Computed values

Within PBEsol+DMFT, WV2IrO8 (space group Imm2) is found to have a largest persistent d-electron local moment in the paramagnet of 1.898 μ_B and a maximum equal-time d-shell moment of 2.203 μ_B.